Simulation summary

At the r²SCAN+rVV10 level, melt-quenched amorphous HfYOxNy (Hf:Y = 62:38, O:N = 59:41) (remark: a learned potential made the glass) shows a density of 7.90 g cm⁻³.